Relaxed structures from a DFT study of these cases:
- N on O's site with added H near the interface of amorphous Al2O3 on amorphous InGa3Zn2O8
- N on O's site near the interface of amorphous Al2O3 on amorphous InGa3Zn2O8

They can include metastable forms and reference structures, such as a clean host or a free molecule. Learned potentials proposed many of the starting structures, and made any amorphous part.

A periodic cell (Al52Ga30HIn10NO157Zn20), relaxed in r2SCAN:
271
Lattice="11 0 0 0 11 0 0 0 25.3497" pbc="T T T"
Ga 8.37 3.898 0.244
O 7.87 9.374 0.238
O 0.285 9.898 0.283
In 2.518 3.893 0.451
Zn 7.587 0.338 0.721
Zn 3.609 0.659 0.687
O 5.616 7.191 0.753
Ga 9.592 9.078 0.936
Ga 5.541 5.223 0.98
Ga 3.434 7.339 1.014
O 5.792 3.18 1.219
O 3.685 5.466 1.157
O 8.958 5.45 1.182
O 1.511 7.718 1.199
In 10.992 6.175 1.26
O 8.988 2.811 1.626
O 2.999 2.274 1.682
Zn 10.932 2.853 1.701
O 3.307 10.061 1.706
O 0.366 0.972 1.775
Zn 1.447 9.707 1.904
O 9.001 10.547 2.148
O 6.282 0.353 2.171
O 0.804 4.441 2.331
O 9.872 7.783 2.332
Ga 6.05 2.092 2.641
O 6 5.483 2.819
Zn 8.308 6.38 2.794
O 3.92 7.791 2.8
O 7.265 7.972 3.112
Ga 10.304 0.366 3.186
Zn 8.713 3.655 3.303
Ga 5.622 7.266 3.336
Ga 3.853 9.813 3.44
In 7.288 9.996 3.443
Ga 2.838 1.999 3.468
O 0.396 9.814 3.61
O 7.309 2.43 3.948
O 4.66 2.521 3.889
O 0.947 6.683 3.89
Zn 4.779 4.563 3.956
Ga 10.731 8.057 3.957
O 2.883 0.314 4.094
Ga 1.276 4.763 4.095
O 10.023 1.815 4.346
O 8.709 5.217 4.344
Zn 2.788 7.119 4.377
O 5.431 9.741 4.371
O 1.773 2.914 4.605
O 3.099 5.195 4.703
O 8.627 10.643 4.941
O 2.985 8.9 5.061
Zn 1.646 10.349 5.136
Ga 8.296 1.491 5.235
O 5.188 7.192 5.169
Ga 5.435 2.41 5.619
O 10.041 7.969 5.634
O 5.88 4.216 5.67
O 0.49 4.633 5.823
Zn 10.705 2.845 5.985
Ga 4.698 8.849 5.982
O 6.637 1.133 6.14
In 7.784 4.947 6.241
Zn 4.778 5.872 6.445
O 8.757 2.81 6.558
In 2.405 3.86 6.6
Zn 10.709 6.254 6.558
In 8.986 9.453 6.656
O 0.557 10.308 6.664
O 3.986 2.4 6.769
O 4.552 10.447 6.995
O 6.947 9.075 7.117
O 1.309 7.007 7.366
Ga 6.34 10.803 7.449
O 9.169 5.715 7.519
O 0.992 2.481 7.604
Ga 0.801 8.699 7.62
O 6.316 5.964 7.681
Zn 1.432 0.595 7.791
O 3.618 5.11 7.76
O 4.207 8.012 7.772
O 8.565 0.102 8.085
O 10.075 8.812 8.406
Ga 4.353 1.854 8.481
In 8.028 2.173 8.521
Ga 3.821 9.773 8.636
O 6.063 1.181 8.737
Zn 2.778 6.696 8.694
In 6.119 7.799 8.791
O 2.013 9.312 8.833
O 3.09 0.616 8.928
Ga 5.475 4.799 8.96
O 7.165 3.959 9.141
Zn 8.893 4.952 9.245
O 0.121 0.628 9.549
Ga 0.577 2.664 9.511
O 9.746 3.081 9.586
O 4.45 3.306 9.628
O 5.424 9.694 9.64
O 1.547 4.327 9.701
Ga 9.443 10.854 9.756
Ga 9.45 7.909 9.865
O 4.875 6.27 9.991
O 7.696 7.574 10.073
Zn 1.435 10.473 10.288
O 9.88 6.227 10.43
Zn 6.232 0.223 10.566
O 8.147 0.96 10.586
H 2.552 1.337 10.586
O 1.99 6.971 10.617
Ga 2.996 3.648 10.701
N 1.958 2.053 11.008
O 9.902 9.441 10.972
In 0.619 5.481 11.215
O 2.848 9.787 11.307
In 9.124 2.591 11.678
Zn 7.913 6.331 11.693
Ga 4.538 6.381 11.798
Ga 2.193 8.217 11.944
O 5.222 0.997 12.068
O 10.913 3.634 12.064
O 8.146 4.451 12.118
O 3.567 4.754 12.055
O 6.159 6.885 12.449
Zn 3.738 10.932 12.569
Ga 1.079 1.588 12.656
O 10.301 1.073 12.786
Ga 9.879 9.12 12.846
O 3.575 7.52 12.97
O 8.556 7.837 13
O 0.659 8.374 13.063
O 0.633 5.703 13.323
O 2.024 0.149 13.44
Ga 6.151 1.854 13.385
O 8.003 2.089 13.595
Ga 6.797 8.24 13.556
O 5.969 3.663 13.675
Al 0.145 4.091 13.834
Zn 4.091 4.125 13.758
Al 7.809 4.103 13.813
O 6.558 10.04 13.759
O 1.38 2.804 13.966
Al 0.707 7.099 14.333
O 9.719 10.045 14.432
Ga 9.461 0.959 14.55
O 9.518 4.016 14.579
O 7.504 5.617 14.79
Al 3.784 7.529 14.823
O 4.219 5.718 15.001
O 3.406 9.359 15.043
O 5.524 1.36 15.111
O 5.782 7.632 15.09
Al 2.023 10.523 15.081
O 2.131 6.852 15.271
Al 6.507 10.855 15.3
O 10.354 7.311 15.398
O 3.317 3.442 15.495
Al 5.89 5.802 15.616
Al 8.779 6.519 15.732
O 10.578 1.926 15.848
Al 1.513 2.531 15.759
O 0.854 4.318 15.806
Al 2.557 5.156 15.835
O 8.095 0.385 15.904
O 2.333 0.976 16.016
Al 9.966 9.037 15.966
O 0.72 9.694 16.003
Al 4.829 2.712 16.15
O 8.272 8.248 16.067
Al 9.846 3.578 16.361
O 5.855 4.142 16.476
O 5.776 9.829 16.506
Al 6.612 8.235 16.738
Al 4.104 9.409 16.7
O 8.156 2.887 16.949
O 9.042 5.2 16.923
O 4.093 7.691 16.98
O 6.734 6.394 17.172
Al 7.375 4.438 17.361
Al 8.049 1.226 17.468
O 2.652 5.327 17.582
O 2.969 10.234 17.638
O 4.399 1.971 17.652
O 1.637 2.601 17.739
Al 1.218 9.663 17.735
Al 2.771 1.063 17.896
Al 2.938 7.005 18.126
O 10.263 9.159 18.063
O 10.417 3.499 18.172
O 1.48 7.995 18.206
O 6.624 0.637 18.327
Al 1.292 4.358 18.342
O 9.457 0.848 18.473
Al 0.023 1.834 18.517
O 6.929 8.561 18.462
O 0.992 0.243 18.563
O 0.222 5.758 18.577
Al 9.56 5.086 18.936
Al 7.339 6.857 18.929
Al 10.846 7.466 18.933
O 7.604 4.809 19.08
O 9.09 6.898 19.059
Al 5.228 1.587 19.207
Al 9.55 10.279 19.333
Al 6.468 10.087 19.385
O 3.486 0.973 19.66
O 4.814 9.379 19.653
O 3.545 6.819 19.755
O 6.059 2.938 20.128
O 1.98 4.261 20.063
O 6.05 6.463 20.089
O 0.573 1.925 20.232
O 8.058 10.105 20.221
Al 1.089 0.176 20.465
Al 6.239 4.724 20.533
O 5.801 0.49 20.621
Al 4.997 7.856 20.636
O 2.208 9.767 20.589
O 9.878 4.728 20.661
O 0.281 7.531 20.657
Al 3.881 10.512 20.671
Al 3.032 5.518 20.812
O 10.543 10.344 20.758
Al 1.396 3.051 21.249
O 4.457 4.625 21.392
Al 6.66 1.843 21.487
Al 0.124 5.862 21.52
Al 1.823 8.173 21.529
O 6.344 8.607 21.608
O 1.879 6.263 21.915
O 3.683 8.19 21.889
Al 7.706 9.588 21.888
O 8.345 2.361 21.977
O 7.282 4.897 22.037
Al 8.976 4.237 22.149
O 1.104 0.428 22.264
O 2.776 2.47 22.26
O 0.479 3.982 22.397
O 4.009 10.943 22.483
Al 10.724 10.195 22.585
Al 4.217 3.42 22.676
O 9.194 9.07 22.714
O 5.713 2.486 22.849
O 9.86 6.059 22.752
O 7.195 0.112 22.851
Al 2.575 0.839 23.049
O 0.913 8.845 23.036
Al 8.532 1.367 23.463
Al 6.663 5.769 23.464
O 5.087 6.387 23.45
Al 4.291 7.905 23.494
Al 5.466 10.803 23.532
Al 9.324 7.489 23.555
O 10.036 0.483 23.874
O 9.325 3.793 23.954
Al 0.094 3.965 24.082
O 7.659 7.121 24.058
O 5.46 9.142 24.154
O 4.105 3.496 24.438
O 2.959 8.011 24.643
O 2.16 0.557 24.703
Al 5.761 2.604 24.78
O 6.701 4.583 24.846
Al 1.134 8.391 24.786
O 5.173 0.873 24.898
O 7.595 1.925 24.873
O 0.976 5.164 25.008
O 10.347 7.704 24.992
O 0.556 2.592 25.096
Al 6.652 8.2 25.089
Al 0.452 0.75 25.243

A periodic cell (Al52Ga30HIn10NO157Zn20, charge +2), relaxed in r2SCAN:
271
Lattice="11 0 0 0 11 0 0 0 25.3497" pbc="T T T"
Ga 8.377 3.894 0.201
O 7.89 9.392 0.229
O 0.304 9.911 0.286
In 2.522 3.909 0.423
Zn 7.596 0.345 0.723
Zn 3.601 0.707 0.694
O 5.601 7.178 0.667
Ga 9.607 9.107 0.941
Ga 5.552 5.226 0.956
Ga 3.442 7.334 1.012
O 5.791 3.21 1.197
O 3.693 5.464 1.178
O 8.952 5.462 1.152
O 1.531 7.736 1.214
In 10.998 6.197 1.263
O 9.016 2.837 1.587
O 2.988 2.316 1.691
Zn 10.965 2.876 1.707
O 3.311 10.134 1.747
O 0.387 0.992 1.762
Zn 1.461 9.731 1.912
O 9.019 10.574 2.139
O 6.303 0.376 2.188
O 9.893 7.814 2.349
O 0.781 4.487 2.359
Ga 6.072 2.122 2.612
Zn 8.321 6.456 2.742
O 6.038 5.538 2.782
O 3.968 7.837 2.77
O 7.26 8.046 3.015
Ga 10.326 0.39 3.175
Zn 8.714 3.76 3.213
Ga 5.651 7.31 3.327
Ga 2.844 2.042 3.475
Ga 3.887 9.915 3.461
In 7.327 10.045 3.476
O 0.423 9.855 3.634
O 7.336 2.518 3.897
O 4.678 2.573 3.856
Zn 4.788 4.598 3.864
O 0.978 6.746 3.892
Ga 10.74 8.1 3.981
Ga 1.294 4.854 4.103
O 2.893 0.381 4.163
O 10.085 1.891 4.276
O 8.767 5.304 4.273
Zn 2.818 7.175 4.283
O 5.459 9.798 4.402
O 1.8 3.007 4.606
O 3.167 5.269 4.704
O 8.72 10.723 4.916
O 3.004 8.931 5.03
Ga 8.374 1.586 5.157
O 5.26 7.266 5.17
Zn 1.652 10.356 5.175
Ga 5.524 2.504 5.549
O 5.948 4.308 5.59
O 10.112 8.056 5.679
Zn 10.767 2.95 5.866
O 0.578 4.767 5.869
O 6.706 1.193 6.039
Ga 4.656 8.879 5.968
In 7.868 5.028 6.17
O 8.801 2.944 6.445
Zn 4.837 5.876 6.352
In 2.484 3.891 6.561
O 4.104 2.476 6.742
Zn 10.842 6.408 6.654
In 9.24 9.651 6.707
O 0.73 10.302 6.812
O 4.606 10.473 6.989
O 7.206 9.239 7.264
Ga 6.384 10.866 7.293
O 1 2.526 7.463
O 9.224 5.826 7.462
O 6.357 6.071 7.592
O 1.378 7.118 7.644
O 3.728 5.132 7.728
O 4.276 8.098 7.779
Zn 1.538 0.682 7.865
O 9.034 0.365 8.003
Ga 0.971 8.827 7.98
Ga 4.526 1.958 8.448
In 8.135 2.271 8.419
O 6.218 1.202 8.635
O 10.189 9.005 8.584
Zn 3.012 6.75 8.738
Ga 3.952 9.824 8.683
In 6.258 7.871 8.773
O 3.251 0.743 8.887
Ga 5.487 4.868 8.905
O 7.188 4.072 8.981
Zn 8.875 5.206 9.244
O 2.16 9.516 9.182
Ga 0.422 2.806 9.256
O 9.691 3.299 9.484
O 0.398 0.919 9.721
O 4.576 3.333 9.659
O 5.541 9.713 9.702
Ga 9.745 10.947 9.721
O 1.699 4.03 9.788
O 4.908 6.344 9.905
O 7.874 7.268 9.939
Ga 9.571 7.96 9.985
O 10.243 6.304 10.303
Zn 2.22 0.145 10.524
Zn 6.452 0.31 10.462
O 8.323 1.033 10.465
Ga 3.131 3.382 10.812
O 2.368 6.98 10.771
O 9.811 9.528 11.038
In 0.886 5.476 11.192
N 2.553 1.78 11.627
In 9.148 2.63 11.616
O 3.237 9.836 11.571
Zn 7.763 6.306 11.69
Ga 4.305 6.454 11.687
O 10.988 3.606 11.899
O 5.453 0.981 11.998
O 3.519 4.737 12.02
H 3.374 1.428 12.124
O 8.205 4.491 12.118
Ga 2.237 8.397 12.052
O 6.013 6.939 12.328
Zn 4.7 10.252 12.646
O 10.24 1.184 12.82
Ga 1.087 1.445 12.846
O 8.479 7.855 12.946
Ga 9.874 9.114 12.86
O 0.601 8.239 12.977
O 3.529 7.522 13.089
Ga 6.161 1.953 13.348
O 0.73 5.591 13.32
O 1.561 10.816 13.479
O 7.998 2.17 13.608
O 5.96 3.744 13.635
Al 0.06 4.016 13.63
Ga 6.74 8.11 13.564
Zn 4.077 4.203 13.749
O 6.282 9.94 13.735
Al 7.83 4.108 13.811
O 1.241 2.8 14.074
Al 0.71 7.011 14.296
O 9.671 10.032 14.433
Ga 9.438 0.976 14.557
O 9.562 4.052 14.575
O 7.496 5.618 14.776
Al 3.735 7.496 14.91
O 5.475 1.371 15.037
O 4.2 5.702 15.066
O 5.785 7.59 15.111
O 3.375 9.341 15.076
Al 1.942 10.448 15.103
O 2.079 6.796 15.33
O 10.326 7.269 15.316
Al 6.417 10.867 15.281
O 3.281 3.424 15.477
Al 5.883 5.76 15.638
Al 8.779 6.479 15.73
O 8.018 0.377 15.842
Al 1.451 2.484 15.835
O 10.53 1.89 15.9
Al 2.549 5.112 15.893
Al 9.956 8.987 15.923
O 2.301 0.925 15.998
Al 4.787 2.693 16.13
O 8.274 8.213 16.076
O 0.671 9.62 16.069
O 0.861 4.261 16.154
Al 9.881 3.576 16.381
O 5.856 4.097 16.467
O 5.756 9.812 16.498
Al 6.606 8.212 16.735
Al 4.079 9.408 16.714
O 8.162 2.858 16.935
O 9.033 5.176 16.934
O 4.077 7.685 16.975
O 6.721 6.363 17.185
Al 8.044 1.192 17.436
Al 7.372 4.386 17.366
O 4.382 1.921 17.625
O 2.705 5.304 17.634
O 2.94 10.197 17.678
O 1.614 2.498 17.796
Al 1.181 9.611 17.79
Al 2.752 1.017 17.909
Al 2.944 6.985 18.137
O 10.252 9.089 18.142
O 10.376 3.453 18.229
Al 1.248 4.321 18.219
O 6.617 0.614 18.312
O 1.477 7.949 18.261
O 9.425 0.788 18.473
O 6.922 8.542 18.456
O 0.951 0.184 18.615
Al 10.991 1.788 18.561
O 0.198 5.725 18.608
Al 7.325 6.832 18.922
Al 10.819 7.434 18.945
Al 9.54 5.03 18.972
O 7.589 4.764 19.087
O 9.072 6.85 19.104
Al 5.215 1.566 19.187
Al 6.469 10.08 19.362
Al 9.536 10.234 19.36
O 3.488 0.947 19.66
O 4.833 9.347 19.691
O 3.571 6.813 19.762
O 1.954 4.236 20.018
O 6.034 2.911 20.124
O 6.057 6.446 20.102
O 8.032 10.049 20.243
O 0.534 1.882 20.279
Al 1.065 0.139 20.494
Al 6.23 4.697 20.518
O 5.796 0.462 20.609
Al 4.977 7.809 20.647
O 2.21 9.743 20.611
O 9.853 4.689 20.702
Al 3.022 5.471 20.745
O 0.257 7.482 20.686
Al 3.886 10.504 20.681
O 10.52 10.299 20.796
Al 1.403 3.036 21.22
O 4.444 4.612 21.379
Al 6.642 1.812 21.475
Al 0.119 5.786 21.561
Al 1.826 8.171 21.551
O 6.334 8.557 21.657
O 1.886 6.271 21.849
O 3.682 8.175 21.909
Al 7.699 9.572 21.92
O 8.325 2.333 21.962
O 7.263 4.875 22.029
Al 8.919 4.16 22.137
O 2.774 2.44 22.238
O 1.1 0.383 22.292
O 0.557 4.019 22.392
O 4.011 10.928 22.494
Al 10.713 10.179 22.62
Al 4.207 3.396 22.655
O 9.186 9.061 22.745
O 5.699 2.458 22.839
O 9.89 6.045 22.802
O 7.188 0.105 22.854
O 0.903 8.813 23.049
Al 2.573 0.826 23.05
Al 6.679 5.778 23.445
O 5.094 6.402 23.415
Al 8.53 1.362 23.465
Al 4.304 7.933 23.512
Al 5.465 10.831 23.547
Al 9.346 7.481 23.576
O 10.031 0.485 23.89
O 9.338 3.751 23.915
Al 0.103 3.991 24.065
O 7.668 7.124 24.052
O 5.485 9.159 24.146
O 4.108 3.516 24.416
O 2.17 0.574 24.71
O 2.971 8.024 24.653
Al 5.761 2.616 24.764
O 6.708 4.587 24.815
Al 1.142 8.4 24.804
O 5.173 0.89 24.917
O 7.589 1.935 24.867
O 0.979 5.19 25.006
O 10.353 7.715 25.022
O 0.576 2.621 25.084
Al 6.681 8.219 25.081
Al 0.46 0.772 25.24

A periodic cell (Al52Ga30HIn10NO157Zn20, charge +2), relaxed in r2SCAN:
271
Lattice="11 0 0 0 11 0 0 0 25.3497" pbc="T T T"
Ga 8.355 3.867 0.211
O 7.854 9.383 0.244
O 0.282 9.895 0.275
In 2.516 3.901 0.457
Zn 7.573 0.351 0.724
Zn 3.59 0.67 0.704
O 5.575 7.181 0.684
Ga 9.589 9.089 0.919
Ga 5.535 5.231 1.013
Ga 3.434 7.342 1.047
O 5.787 3.214 1.222
O 8.94 5.426 1.171
O 3.675 5.467 1.191
In 10.979 6.175 1.23
O 1.509 7.72 1.212
O 9.015 2.799 1.589
O 2.994 2.285 1.704
Zn 10.965 2.844 1.706
O 3.323 10.059 1.725
O 0.385 0.961 1.772
Zn 1.456 9.723 1.89
O 9.017 10.555 2.122
O 6.304 0.398 2.215
O 0.785 4.465 2.339
O 9.876 7.783 2.315
Ga 6.07 2.145 2.652
Zn 8.295 6.413 2.749
O 6.009 5.538 2.848
O 3.946 7.787 2.848
O 7.262 7.987 3.099
Ga 10.312 0.363 3.182
Zn 8.755 3.73 3.216
In 7.325 10.011 3.432
Ga 2.867 2.016 3.494
Ga 5.636 7.303 3.475
Ga 3.884 9.817 3.451
O 0.423 9.822 3.615
O 4.682 2.59 3.902
O 7.34 2.554 3.93
O 0.994 6.721 3.928
Ga 10.749 8.063 3.925
Zn 4.809 4.631 4.012
O 2.95 0.331 4.136
Ga 1.286 4.807 4.087
O 10.072 1.862 4.298
O 8.784 5.269 4.29
Zn 2.823 7.134 4.444
O 5.477 9.649 4.359
O 1.767 2.935 4.612
O 3.116 5.203 4.766
O 8.713 10.697 4.869
O 3.042 8.913 5.123
Zn 1.679 10.324 5.122
Ga 8.354 1.557 5.16
O 5.205 7.14 5.313
Ga 5.511 2.476 5.6
O 10.027 7.982 5.59
O 5.953 4.286 5.731
O 0.522 4.708 5.829
Zn 10.805 2.873 5.913
O 6.685 1.13 5.996
Ga 4.754 8.857 6.004
In 7.93 4.971 6.186
O 8.831 2.863 6.508
Zn 10.819 6.378 6.544
In 2.437 3.915 6.568
In 9.135 9.53 6.599
Zn 4.866 5.803 6.681
O 0.634 10.376 6.69
O 4.067 2.5 6.765
O 4.705 10.457 7.012
O 7.101 9.106 7.107
O 1.297 7.261 7.428
Ga 6.518 10.866 7.369
O 9.303 5.729 7.492
O 1.106 2.55 7.596
Zn 1.574 0.7 7.722
O 6.484 5.929 7.784
Ga 0.862 8.94 7.85
O 3.408 5.255 7.884
O 4.368 8.054 7.874
O 8.701 0.155 7.961
Ga 4.55 1.962 8.451
In 8.322 2.193 8.492
O 10.1 8.966 8.537
O 6.261 1.27 8.631
Zn 2.788 7.072 8.655
In 6.348 7.877 8.745
Ga 4.032 9.851 8.681
O 3.279 0.722 8.89
O 2.207 9.416 9.02
Ga 6.135 4.814 9.234
Zn 9.409 4.987 9.247
O 0.327 0.548 9.411
O 7.677 3.955 9.418
O 4.823 3.432 9.511
Ga 0.785 2.631 9.563
O 10.008 3.075 9.575
Ga 9.662 10.769 9.644
O 1.701 4.298 9.74
O 5.646 9.739 9.667
Ga 3.494 4.656 9.841
O 4.922 6.026 10.033
O 7.875 7.295 10.003
Ga 9.605 7.873 9.979
O 10.399 6.294 10.335
Zn 2.041 0 10.354
O 8.376 0.985 10.444
Zn 6.48 0.36 10.459
O 2.451 7.106 10.762
O 9.819 9.437 11.036
N 1.736 1.82 11.113
H 2.623 2.28 11.328
In 1.023 5.474 11.358
O 3.213 9.893 11.424
In 9.149 2.651 11.623
Zn 7.756 6.362 11.746
Ga 4.265 6.574 11.775
O 5.419 1.062 11.93
O 3.412 4.856 11.88
O 10.893 3.738 12.072
O 8.204 4.554 12.14
Ga 2.201 8.527 12.098
O 5.976 7.069 12.292
Zn 4.607 10.405 12.583
O 10.129 1.096 12.807
Ga 0.961 1.293 12.793
Ga 9.83 9.114 12.879
O 8.424 7.884 13.003
O 0.563 8.23 12.98
O 3.485 7.659 13.135
Ga 6.104 2.011 13.305
O 0.863 5.596 13.436
O 1.656 10.745 13.425
O 7.944 2.212 13.573
O 5.909 3.806 13.577
Zn 4.011 4.24 13.592
Ga 6.678 8.204 13.567
O 6.188 10.013 13.71
Al 7.813 4.131 13.813
Al 0.152 4.036 13.867
O 1.277 2.645 13.965
Al 0.716 7.059 14.347
O 9.649 10.03 14.461
Ga 9.373 0.972 14.561
O 9.508 4.057 14.588
O 7.46 5.641 14.767
O 5.425 1.422 14.999
O 4.158 5.73 14.988
Al 3.72 7.549 14.952
O 5.753 7.622 15.11
O 3.385 9.377 15.131
Al 1.951 10.45 15.096
O 10.304 7.278 15.331
Al 6.342 10.91 15.267
O 3.252 3.448 15.403
O 2.071 6.876 15.4
Al 5.839 5.78 15.603
Al 8.745 6.497 15.724
O 7.951 0.417 15.819
Al 1.464 2.481 15.756
O 0.811 4.258 15.8
Al 2.507 5.129 15.816
O 10.49 1.899 15.87
O 2.287 0.929 15.991
Al 9.942 8.994 15.962
Al 4.742 2.733 16.095
O 8.251 8.226 16.086
O 0.672 9.627 16.051
Al 9.805 3.57 16.366
O 5.814 4.127 16.438
O 5.743 9.834 16.502
Al 6.589 8.228 16.74
Al 4.075 9.42 16.773
O 8.11 2.881 16.946
O 8.998 5.191 16.929
O 4.069 7.686 16.996
O 6.686 6.374 17.174
Al 7.994 1.21 17.429
Al 7.322 4.427 17.359
O 4.357 1.958 17.602
O 2.616 5.283 17.573
O 1.592 2.564 17.725
O 2.923 10.225 17.7
Al 1.173 9.632 17.776
Al 2.729 1.051 17.89
Al 2.893 6.966 18.112
O 10.227 9.116 18.105
O 10.379 3.482 18.176
O 6.579 0.631 18.31
Al 1.256 4.323 18.338
O 1.451 7.967 18.25
O 9.397 0.81 18.441
Al 10.965 1.806 18.512
O 6.893 8.553 18.462
O 0.931 0.221 18.577
O 0.188 5.733 18.6
Al 9.516 5.058 18.947
Al 7.301 6.842 18.924
Al 10.801 7.446 18.942
O 7.56 4.791 19.081
O 9.052 6.871 19.078
Al 5.188 1.595 19.177
Al 9.51 10.258 19.34
Al 6.438 10.093 19.371
O 3.457 0.988 19.646
O 3.531 6.795 19.737
O 4.79 9.368 19.663
O 6.011 2.931 20.123
O 1.963 4.235 20.051
O 6.026 6.459 20.101
O 0.526 1.916 20.231
O 8.013 10.086 20.23
Al 1.045 0.167 20.471
Al 6.208 4.714 20.531
O 5.758 0.481 20.603
Al 4.948 7.83 20.625
O 2.188 9.771 20.6
O 9.839 4.699 20.672
O 0.232 7.507 20.677
Al 3.865 10.536 20.666
Al 3.009 5.495 20.789
O 10.502 10.327 20.77
Al 1.378 3.028 21.241
O 4.429 4.625 21.405
Al 6.62 1.828 21.476
Al 0.09 5.811 21.542
Al 1.794 8.183 21.537
O 6.304 8.598 21.618
O 1.849 6.274 21.869
O 3.653 8.165 21.892
Al 7.678 9.591 21.905
O 8.306 2.351 21.958
O 7.246 4.886 22.036
Al 8.921 4.198 22.139
O 1.07 0.425 22.271
O 2.754 2.45 22.255
O 0.502 4.006 22.387
O 3.988 10.936 22.487
Al 10.692 10.194 22.6
Al 4.189 3.402 22.675
O 9.165 9.066 22.723
O 7.167 0.119 22.846
O 5.68 2.463 22.847
O 9.834 6.039 22.768
O 0.891 8.84 23.038
Al 2.548 0.825 23.052
O 5.077 6.409 23.422
Al 8.515 1.381 23.46
Al 6.655 5.769 23.464
Al 4.271 7.932 23.504
Al 5.444 10.834 23.542
Al 9.312 7.482 23.554
O 10.009 0.484 23.881
O 9.321 3.746 23.925
Al 0.09 3.954 24.07
O 7.643 7.127 24.052
O 5.459 9.158 24.134
O 4.089 3.505 24.436
O 2.155 0.543 24.709
O 2.952 8.017 24.66
Al 5.739 2.62 24.783
O 6.686 4.588 24.837
Al 1.131 8.393 24.791
O 5.164 0.883 24.925
O 7.571 1.941 24.87
O 0.967 5.159 24.997
O 10.337 7.7 24.99
O 0.565 2.59 25.088
Al 6.645 8.214 25.078
Al 0.445 0.749 25.241
